DFT results

1. zincblende AsGa (No. 216), F-for-As substitution (FAs), charge +1, spin 1/2, about Cs symmetry, nucleus: As with 4 Ga at 2.44 to 2.46 Å, 2.45 Å from the atom with the most spin, mean of 2 alike: DD-PBE0 on HSE06 geometries (remark: this charge is never the stable one; the isotropic part lacks core polarization) isotropic ⁷⁵As hyperfine coupling a 58.3 MHz, axial ⁷⁵As hyperfine coupling b (A∥ = a + 2b) 17.0 MHz
2. low quartz (O2Si), As-for-Si substitution paired with a Mg-for-Si substitution (AsSi–MgSi), charge 0, spin 1/2, about C1 symmetry, nucleus: As with 4 O at 1.62 to 1.70 Å, part of the defect, 4.19 Å from the atom with the most spin: HSE06 (remark: HSE06, which gave the structure, may spread the hole too far; the isotropic part lacks core polarization; in a test radical the isotropic part was over 25% off the all-electron value) isotropic ⁷⁵As hyperfine coupling a -2.27 MHz, axial ⁷⁵As hyperfine coupling b (A∥ = a + 2b) 0.12 MHz
3. diamond cubic Si (Fd-3m), As on Si's site next to Pt on Si's site, charge 0, spin 1/2, about Cs symmetry, nucleus: As with 3 Si at 2.37 to 2.38 Å and 1 Pt at 2.43 Å, part of the defect, 2.43 Å from the atom with the most spin: PBEsol on HSE06 geometries (remark: the isotropic part lacks core polarization; in a test radical the isotropic part was over 25% off the all-electron value) isotropic ⁷⁵As hyperfine coupling a -24.9 MHz, axial ⁷⁵As hyperfine coupling b (A∥ = a + 2b) -1.14 MHz
4. β-Si3N4 (P63/m), As on N's site, charge +1, spin 1/2, on the N site with 3 Si at a mean 1.73 Å, about C3h symmetry, nucleus: As with 3 Si at 2.18 Å, part of the defect and with the most spin: DD-PBE0 on HSE06 geometries (remark: this charge is never the stable one; the isotropic part lacks core polarization) isotropic ⁷⁵As hyperfine coupling a 131 MHz, axial ⁷⁵As hyperfine coupling b (A∥ = a + 2b) 256 MHz